With HSE06, we obtain for Li3Bi5P6O24 (R3, rhombohedral) a ΔHf of -2.02 eV per atom.
With r2SCAN, we obtain for Y4Te2Se (R-3m, rhombohedral) a ΔHf of -1.43 eV per atom.
Calculations on Sr6YInB6O18 (R-3, rhombohedral) with HSE06 yield a ΔHf of -2.89 eV per atom.
With r²SCAN+U, we obtain for Ni7CaBa8F32 (P1, triclinic) a ΔHf of -3.38 eV per atom.
Calculations on Ga3MgCa (I-4m2, tetragonal) (spin polarization neglected) with r²SCAN+rVV10 yield a ΔHf of -0.44 eV per atom.
Calculations on Ti32N31 (Pm-3m, cubic) (spin polarization neglected) with r2SCAN yield a ΔHf of -1.93 eV per atom.
Calculations on Ta2TiB2 (P4/mbm, tetragonal) with r2SCAN yield a ΔHf of -0.73 eV per atom.
With HSE06, we obtain for Ti3Y2O9 (Pnma, orthorhombic) a ΔHf of -3.39 eV per atom.
Calculations on ScNbFe4 (F-43m) with r2SCAN yield a ΔHf of -0.10 eV per atom.
Calculations on TiZrPb2O6 (P4mm, tetragonal) with r²SCAN+U yield a ΔHf of -2.67 eV per atom.
Calculations on Ta63SbN64 (Fm-3m, cubic) with r2SCAN yield a ΔHf of -0.94 eV per atom.
With r2SCAN, we obtain for PdGeSb (P21/c, monoclinic) a ΔHf of -0.28 eV per atom.
Calculations on GaCuBa (P-6m2, hexagonal) with r2SCAN yield a ΔHf of -0.23 eV per atom.
With r2SCAN, we obtain for Ba4O3 (R-3m, rhombohedral) a ΔHf of -2.32 eV per atom.
With HSE06, we obtain for rosiaite-type CaSb2O6 a ΔHf of -1.91 eV per atom.
Calculations on MoNb2Ti3B4 (Amm2, orthorhombic) with r2SCAN yield a ΔHf of -0.70 eV per atom.
Calculations on Hf4In5Al (Cmmm) with r²SCAN+rVV10 yield a ΔHf of -0.18 eV per atom.
With r²SCAN+rVV10, we obtain for AgIn5Se8 (P-42m) a ΔHf of -0.62 eV per atom.
Calculations on Ir3Ru2 (C2/c, monoclinic) with r2SCAN yield a ΔHf of -0.03 eV per atom.
Calculations on Mg6BaSi2 (C2/m, monoclinic) with r2SCAN yield a ΔHf of -0.14 eV per atom.
Calculations on NiMo32W32 (Cm, monoclinic) (spin polarization neglected) with r2SCAN yield a ΔHf of 0.10 eV per atom.
Calculations on Hg2CuBS4 (Pmn21, orthorhombic) with r2SCAN yield a ΔHf of -0.29 eV per atom.
With r2SCAN, we obtain for LaNbN2 (Pnma) a ΔHf of -1.45 eV per atom.
With r2SCAN, we obtain for La12Y11GaO48 (Cm, monoclinic) a ΔHf of -3.07 eV per atom.
Calculations on BaPbBi4Nb4O18 (Amm2) with r2SCAN yield a ΔHf of -2.31 eV per atom.
Calculations on Ga2Cu3Pd4 (I4/mmm, tetragonal) with r2SCAN yield a ΔHf of -0.38 eV per atom.
Calculations on Pd4Gd3Si4 (Immm, orthorhombic) with r²SCAN+rVV10 yield a ΔHf of -0.94 eV per atom.
Calculations on Cr5Te4Se4 (C2/m, monoclinic) with r2SCAN yield a ΔHf of -0.61 eV per atom.
With r2SCAN, we obtain for Sn4Be8MoSi3As16 (I-4, tetragonal) a ΔHf of -0.20 eV per atom.
With r2SCAN, we obtain for Y2Zn16In (R3m) a ΔHf of -0.27 eV per atom.
With HSE06+D3, we obtain for Zn2MgN2 (P-3m1, trigonal) a ΔHf of -0.30 eV per atom.
With r2SCAN, we obtain for BiRbO2 (C2/c, monoclinic) a ΔHf of -1.46 eV per atom.